First-principles data

Formula	Space group	Case	Theory	Mass per unit volume [g cm⁻³]	Nearest-neighbor distance averaged over all atoms [angstrom]	Lattice constant a [angstrom]	Unit-cell edge length c [angstrom]	Average nearest-neighbor distance around Se (CN = 4) [angstrom]	Average nearest-neighbor distance around S (CN = 4) [angstrom]
Cd3HgSeSTe2	P3m1, no. 156	2 + 2 superlattice	PBEsol	6.177	2.649	4.407	28.91	2.662	2.601